{"formula": "Ti3Ir2Au3", "sg": "P-62m, No. 189", "xc": "DFT (r2SCAN)", "position of the reflectivity dip [nm]": 410, "minimum reflectance of the dip [%]": 48}
{"formula": "Ti2MnPtC", "sg": "P4/mmm", "xc": "DFT (r2SCAN)", "position of the reflectivity dip [nm]": 460, "minimum reflectance of the dip [%]": 45}
{"formula": "V3Cr2Al", "sg": "P4/mmm, No. 123", "xc": "DFT (r2SCAN)", "position of the reflectivity dip [nm]": 630, "minimum reflectance of the dip [%]": 53}
{"formula": "ThCoSiC", "sg": "P4/nmm", "xc": "DFT (r2SCAN)", "position of the reflectivity dip [nm]": 540, "minimum reflectance of the dip [%]": 37}
{"formula": "SrCaNi2P2", "sg": "P-3m1", "xc": "DFT (r2SCAN)", "position of the reflectivity dip [nm]": 590, "minimum reflectance of the dip [%]": 46}
{"formula": "Rb2In7Bi", "sg": "P-4m2, No. 115", "xc": "DFT (r2SCAN)", "position of the reflectivity dip [nm]": 500, "minimum reflectance of the dip [%]": 49}
{"formula": "VCrC2", "sg": "R-3m, No. 166", "xc": "DFT (r2SCAN)", "position of the reflectivity dip [nm]": 670, "minimum reflectance of the dip [%]": 55}
{"formula": "PdPtSe4", "sg": "P2/m, No. 10", "xc": "r2SCAN+rVV10", "position of the reflectivity dip [nm]": 690, "minimum reflectance of the dip [%]": 54}
{"formula": "Ti7MoN8", "sg": "Fm-3m", "xc": "DFT (r2SCAN)", "position of the reflectivity dip [nm]": 410, "minimum reflectance of the dip [%]": 19}
{"formula": "AuSc4TeSe2", "sg": "P2/m", "xc": "DFT (r2SCAN)", "position of the reflectivity dip [nm]": 410, "minimum reflectance of the dip [%]": 22}
{"formula": "Fe2ZrGe", "sg": "Fm-3m, No. 225", "xc": "DFT (r2SCAN)", "position of the reflectivity dip [nm]": 510, "minimum reflectance of the dip [%]": 40}
{"formula": "CuAgZn", "sg": "P4/nmm", "xc": "DFT (r2SCAN)", "position of the reflectivity dip [nm]": 420, "minimum reflectance of the dip [%]": 29}
{"formula": "Ba3Ir4Ga4", "sg": "I-43m", "xc": "DFT (r2SCAN)", "position of the reflectivity dip [nm]": 470, "minimum reflectance of the dip [%]": 29}
{"formula": "YTh2B6C3", "sg": "P6/mmm, No. 191", "xc": "DFT (r2SCAN)", "position of the reflectivity dip [nm]": 480, "minimum reflectance of the dip [%]": 37}
{"formula": "Sc3Mg3IrGe2", "sg": "P-62m, No. 189", "xc": "DFT (r2SCAN)", "position of the reflectivity dip [nm]": 600, "minimum reflectance of the dip [%]": 39}
{"formula": "Y4Pt3Ag", "sg": "R-3m, No. 166", "xc": "DFT (r2SCAN)", "position of the reflectivity dip [nm]": 400, "minimum reflectance of the dip [%]": 26}
{"formula": "MgPtZn2", "sg": "Pmmn, No. 59", "xc": "DFT (r2SCAN)", "position of the reflectivity dip [nm]": 440, "minimum reflectance of the dip [%]": 40}
{"formula": "ErCuSb2", "sg": "P4/nmm, No. 129", "xc": "DFT (r2SCAN)", "position of the reflectivity dip [nm]": 480, "minimum reflectance of the dip [%]": 47}
{"formula": "Mg2PdSi", "sg": "P6_3/mmc, No. 194", "xc": "DFT (r2SCAN)", "position of the reflectivity dip [nm]": 410, "minimum reflectance of the dip [%]": 47}
{"formula": "Ti4MoGa3", "sg": "I4/mmm, No. 139", "xc": "DFT (r2SCAN)", "position of the reflectivity dip [nm]": 510, "minimum reflectance of the dip [%]": 52}
{"formula": "SrRuSn4", "sg": "I4/mcm, No. 140", "xc": "DFT (r2SCAN)", "position of the reflectivity dip [nm]": 560, "minimum reflectance of the dip [%]": 36}
{"formula": "In2Bi", "sg": "I4/mmm", "xc": "r2SCAN+rVV10", "position of the reflectivity dip [nm]": 460, "minimum reflectance of the dip [%]": 73}
{"formula": "SrAuSn3", "sg": "Cmmm", "xc": "DFT (r2SCAN)", "position of the reflectivity dip [nm]": 410, "minimum reflectance of the dip [%]": 49}
{"formula": "La6As2TeS3", "sg": "C2/m, No. 12", "xc": "r2SCAN+rVV10", "position of the reflectivity dip [nm]": 680, "minimum reflectance of the dip [%]": 8}